initially bare bixbyite In2O3(111), after replacing 10.1 O per nm² by S, 1.78 nm² cell | r2SCAN+rVV10 (remark: a rebuilt layer, which a real surface needn't reach; from a provisional projection) | mean ICOHP per S-In bond, added S with 3 In neighbors: -4.34 eV | mean ICOBI per S–In bond, added S with 3 In neighbours: 0.67